DFT results

At the MACE-MPA-0 (machine-learned potential) level, SrInAlO4 [#160] (remark: without LO-TO splitting) shows a highest-frequency Γ mode without LO–TO splitting of 687 cm⁻¹.
According to r2SCAN, PNbS4 [#82] (under biaxial strain of -1% in the (001) plane) (remark: without LO-TO splitting) has a highest-frequency Γ mode without LO–TO splitting of 441 cm⁻¹.
According to SevenNet-l3i5 (machine-learned potential), YSc2In2N5 [Imm2] (remark: without LO-TO splitting) has a highest-frequency Γ mode without LO–TO splitting of 559 cm⁻¹.
At the PBE level, Zr5CuPb3 [#193] (at p = 1 GPa) (remark: without LO-TO splitting) shows a highest-frequency Γ mode without LO–TO splitting of 227 cm⁻¹.
At the MACE-MPA-0 (machine-learned potential) level, InGaAl2S6 [Pm] (remark: without LO-TO splitting) shows a highest-frequency Γ mode without LO–TO splitting of 501 cm⁻¹.
At the PET-OMat-S (machine-learned potential) level, ZrPt2CoSi4 [#6] (remark: without LO-TO splitting) shows a highest-frequency Γ mode without LO–TO splitting of 370 cm⁻¹.
At the PBE+D3(BJ) level, zirconium molybdate [#164] (under biaxial strain of +0.75% in the (0001) plane) (remark: without LO-TO splitting) shows a highest-frequency Γ mode without LO–TO splitting of 980 cm⁻¹.
According to PBEsol, Y2ScAlO6 [#187] (remark: without LO-TO splitting) has a highest-frequency Γ mode without LO–TO splitting of 825 cm⁻¹.
At the PBEsol level, CdZn2O3 [Imm2] (remark: without LO-TO splitting) shows a highest-frequency Γ mode without LO–TO splitting of 528 cm⁻¹.
According to MACE-MPA-0 (machine-learned potential), CsCl-type MgAg (remark: without LO-TO splitting) has a highest-frequency Γ mode without LO–TO splitting of 186 cm⁻¹.
At the PBEsol level, silver sulphide [#224] (remark: without LO-TO splitting) shows a highest-frequency Γ mode without LO–TO splitting of 380 cm⁻¹.
According to PBE, AuScF4 [#166] (remark: without LO-TO splitting) has a highest-frequency Γ mode without LO–TO splitting of 444 cm⁻¹.
At the SevenNet-l3i5 (machine-learned potential) level, Ti3TaO8 [#71] (remark: without LO-TO splitting) shows a highest-frequency Γ mode without LO–TO splitting of 719 cm⁻¹.
According to MACE-MPA-0 (machine-learned potential), CsCl-type LuCd [Pm-3m] (remark: without LO-TO splitting) has a highest-frequency Γ mode without LO–TO splitting of 84 cm⁻¹.
At the PBEsol level, VCoSi [#216] (under biaxial strain of -3% in the (001) plane) (remark: without LO-TO splitting) shows a highest-frequency Γ mode without LO–TO splitting of 407 cm⁻¹.
According to PET-MAD-S 1.6 (machine-learned potential), Au2ZnSnS4 [#121] (remark: without LO-TO splitting) has a highest-frequency Γ mode without LO–TO splitting of 309 cm⁻¹.
According to r2SCAN, CsCl-type nickel monoaluminide (remark: without LO-TO splitting) has a highest-frequency Γ mode without LO–TO splitting of 310 cm⁻¹.
According to vdW-DF, SnOS [P3m1] (remark: without LO-TO splitting) has a highest-frequency Γ mode without LO–TO splitting of 364 cm⁻¹.
At the PBEsol level, HgCdSe2 [#156] (remark: without LO-TO splitting) shows a highest-frequency Γ mode without LO–TO splitting of 181 cm⁻¹.
According to PBE, Pb2SnTiO6 [#99] (remark: without LO-TO splitting) has a highest-frequency Γ mode without LO–TO splitting of 807 cm⁻¹.
At the PBEsol level, scandium niobate [#115] (remark: without LO-TO splitting) shows a highest-frequency Γ mode without LO–TO splitting of 659 cm⁻¹.
At the PBEsol level, LaScAl2O6 [#44] (at p = 3 GPa) (remark: without LO-TO splitting) shows a highest-frequency Γ mode without LO–TO splitting of 765 cm⁻¹.
According to PBE+D3(BJ), Al2SeS [#186] (remark: without LO-TO splitting) has a highest-frequency Γ mode without LO–TO splitting of 479 cm⁻¹.
At the r2SCAN level, skutterudite NiSb3 (in the RhSb3 lattice) (remark: without LO-TO splitting) shows a highest-frequency Γ mode without LO–TO splitting of 199 cm⁻¹.
At the GFN1-xTB (tight binding) level, In5BN6 [#157] (remark: without LO-TO splitting) shows a highest-frequency Γ mode without LO–TO splitting of 739 cm⁻¹.
According to PET-MAD-S 1.6 (machine-learned potential), A15 Ti3Ir [Pm-3n] (-2.4% uniaxial strain along [111]) (remark: without LO-TO splitting) has a highest-frequency Γ mode without LO–TO splitting of 317 cm⁻¹.
According to PET-OMat-S (machine-learned potential), Ru6CoNiSi4 [#6] (remark: without LO-TO splitting) has a highest-frequency Γ mode without LO–TO splitting of 390 cm⁻¹.
According to PBE, rock-salt neodymium monosulfide (uniaxially strained by +1.2% along [001]) (remark: without LO-TO splitting) has a highest-frequency Γ mode without LO–TO splitting of 242 cm⁻¹.
At the PBE level, Pb2HfTiO6 [#25] (remark: without LO-TO splitting) shows a highest-frequency Γ mode without LO–TO splitting of 702 cm⁻¹.
At the SevenNet-l3i5+D3(BJ) (machine-learned potential) level, CdZnO2 [#160] (under biaxial strain of -1% in the (11-20) plane) (remark: without LO-TO splitting) shows a highest-frequency Γ mode without LO–TO splitting of 543 cm⁻¹.
At the PBE level, HfSnSi2O8 [#119] (remark: without LO-TO splitting) shows a highest-frequency Γ mode without LO–TO splitting of 969 cm⁻¹.
At the PBEsol level, zinc-blende AlP [F-43m] (+3% uniaxial strain along [001]) (remark: without LO-TO splitting) shows a highest-frequency Γ mode without LO–TO splitting of 433 cm⁻¹. When unstrained AlP (F-43m) is measured, the zone-centre TO phonon is 54.6 meV (300 K).